Simulation summary

With rev-vdW-DF2//r2SCAN+rVV10, we obtain for the reaction Ga* + 3 F* + NH3(g) → Ga vacancy + GaF3(NH3)(g) at a top Ga atom (originally bonded to 5 F) on amorphous GaF3 (1.39 nm² cell) (remark: not checked against measurements; one site of one small amorphous model) a ΔE_overall per atom removed of 0.91 eV.

Calculations on a surface Ga atom (bonded to 3 O, and to S of the adsorbate; 0.1 Å below the adsorbate-free surface's top heavy atom) beside intact adsorbed EtSH on pristine β-Ga₂O₃(010) (coverage 0.73 per nm²) with r2SCAN ΔSCF on r2SCAN+rVV10 geometries (remark: its lab check passed, but had no case like this; the surface is metastable, as it has a lower form; its calibration, in a metal, may not carry over; at best metastable, as a reacted form is lower) yield a BE(Ga 2p3/2) relative to E_vac of the surface prior to adsorption (single-line experimental calibration) of 1122.94 eV.

With HSE06 ΔSCF on r2SCAN+rVV10 geometries, we obtain for an N atom (bonded to 2 C and Si) of intact adsorbed SiH(NMe2)3 on fluorinated (1̄11) facet of m-HfO₂ (θ_F = 18.3 nm⁻²) (coverage 0.76 per nm²) (remark: not checked against measurements; the surface is metastable, as it has a lower form; a bond of the surface opens) a N 1s BE shift relative to N coordinated to 2 C and one Si in tris(dimethylamino)silane (TDMAS) vapor of 2.99 eV.

With ωB97X-D3(BJ), we obtain for the product complex of the gas-phase protolysis Pt(CH3)3Cp + CH3C(O)OH → Pt(CH3C(O)O)(CH3)2Cp + CH4 (singlet) a ΔS(298 K, 1 bar) relative to separated reactants of -147.2 J/(mol K) and a Hirshfeld partial charge summed over the first reactant's atoms of 0.34 e.

Calculations on an ordered monolayer of the carboxylic acid C13H26O2 (R-COOH → RCOO* + ½ H2, R = dodecyl) on bare Nb(110) (5.21 molecules per nm², 2 per cell) with r2SCAN+rVV10 on rev-vdW-DF2 geometries (remark: not checked against measurements; a carboxylate has bent over, and binds through its carbon too) yield a per-molecule reaction energy ΔEr (from the uncoated surface and gaseous reactant, ΔEr < 0 favorable) of -4.16 eV.

Calculations on the aqueous reaction H14N6Si4 (SMILES N[Si]1(N)N[SiH2]N[SiH2]N[SiH2]N1) + H2O → Si(OH)(NH2)2(NHSiH2NHSiH2NHSiH2NH2) (undissociated molecules at 1 mol/L in pure water, no explicit solvent) with PBE0-D3(BJ)/SMD//B3LYP-D4 (remark: checked against only a few measurements) yield a reaction Gibbs energy ΔrG at 25 °C of -22.6 kJ mol⁻¹.

With r2SCAN+rVV10, we obtain for a gain peak (mostly the O-H stretch of hydrogen-bonded OH bonded to Mo) in the infrared difference spectrum (after less before, reacting groups only, field normal to the surface, 20 cm-1 line width) of the step O-MoOCl3* + H2O → O-MoOCl2(OH)* + HCl (earlier: MoOCl4 binds at O-H and loses Cl as HCl) on hydroxylated α-cristobalite SiO₂(101) (single silanols, 4.9 OH/nm²) (1.6 nm² cell) (remark: not checked against measurements; the product may have lower forms) a per-cell gain in infrared absorption intensity, given as that of one equally tall line of 230 km/mol.

Calculations on the etch reaction GeO2(s) + 4 Hhfac(g) → Ge(hfac)4(g) + 2 H2O(g) of solid GeO₂ (P42/mnm) with RPBE//r2SCAN+rVV10 (remark: only r2SCAN+rVV10 has a lab check's verdict) yield a ΔE_overall per atom removed of 1.93 eV.

With DD-r2SCAN, we obtain for Cl_C-V_Si in 4H-SiC (P6₃mc) (on the hexagonal site of C and the quasi-cubic site of Si, net spin 1 μB at charge 0 and 0 μB at charge -1) (remark: such values missed their lab check) an Eem for electron capture at q = 0 (vertical, if radiative) of 0.98 eV, a vertical photoionization energy for electron emission from charge state -1 of 1.79 eV, an Eem for hole capture at q = -1 (vertical, if radiative) of 1.71 eV and an optical ionization energy (vertical) for hole detrapping from charge 0 of 2.52 eV.

Calculations on the reaction Ta-O + HCl → Ta-Cl + H-O of one molecule with one Ta-O bond in non-crystalline Ta₂O₅ (at one 2.01 Å bond picked for a low transition state, with the attacked Ta bonded to 5 O, and the leaving O to 3 Ta at angles of 100° and 141° to the bond) with PBE0-D3(BJ) on r2SCAN+rVV10 geometries (remark: not checked against measurements; a learned potential made the glass; the search is unsure in glasses with a metal) yield an initial-state energy (molecule next to the bond) referenced to the free gas and the bare glass of 0.09 eV.

With rev-vdW-DF2, we obtain for Ti on W's site in free-standing monolayer WSSe (Janus 2H) (remark: not checked against measurements) an E_f(q = 0), μ_Ti = μ(hcp Ti), μ_W = μ(bcc W) of -0.52 eV.

Calculations on thermal ALD of copper on the (111) surface of Cu from [Cu(N,N'-dimethylacetamidinate)]2 and then SiH(CH₃)₃ (doses: 10 Pa for 2 s then 100 Pa for 10 s, with 5 s purges, Me-amd: N,N'-dimethylacetamidinate) with a mean-field microkinetic model on r2SCAN+rVV10//rev-vdW-DF2 (worse than guessing on published processes) (remark: this model missed its lab check; the precursor already loosens a ligand as it lands; the model has no sink for the precursor's carbon, so any that stays limits growth; unlimited, CVD-like growth from an endless supply of gas, with solid C favoured) yield a net per-cycle Cu growth at 200 °C of 66 atoms/nm².